DFT results

transition-state theory on HSE06-D3(BJ)//r2SCAN+rVV10 predicts that the reaction [C2H3O2]* + HfCp2Cl2 → Cl* + [C2H3O2]Hf(C5H5)2Cl (HfCp2Cl2 = dichlorobis(cyclopentadienyl)hafnium) at a full inhibitor layer of acetic acid (bound by AcOH + OH* → C2H3O2* + H2O; 3.4 per nm²) on a-SiO2 (4.1 OH/nm²) (1.45 nm² cell, gas at 10 Pa) (remark: not checked against measurements; a spectator ligand has slipped on or left its metal; from a constrained structure, not a true saddle; one patch of a glass that a learned potential made; the slab has a lower form; with estimated vibrations) has a Arrhenius activation energy of the reaction from the adsorbed state (250 °C) of 2.31 eV, a log10 of the rate constant of the reaction from the adsorbed state in s⁻¹ (250 °C) of -11.6, a log10 of the reverse rate constant in s⁻¹ (250 °C) of 1.1 and a log10 of the reaction probability per collision (250 °C) of -20.6. transition-state theory on rev-vdW-DF2//r2SCAN+rVV10 gives the reaction [C6H5S]* + MoCl5 → Cl* + [C6H5S]MoCl4 at a full inhibitor layer of benzenethiol (bound by PhSH + NH2* → C6H5S* + NH3; 3.4 per nm²) on NH2/NH-terminated amorphous Si3N4 (4.3 NH2/nm², 4.3 NH/nm²) (1.16 nm² cell, gas at 10 Pa) (remark: not checked against measurements; from a constrained structure, not a true saddle; its edge-sharing tetrahedra may be unusually reactive; one patch of a glass that a learned potential made; the slab has a lower form; with estimated vibrations) a Arrhenius activation energy of the reaction from the adsorbed state (400 °C) of 1.28 eV, a log10 of the rate constant of the reaction from the adsorbed state in s⁻¹ (400 °C) of 1.1, a log10 of the reverse rate constant in s⁻¹ (400 °C) of -1.1 and a log10 of the reaction probability per collision (400 °C) of -12.5.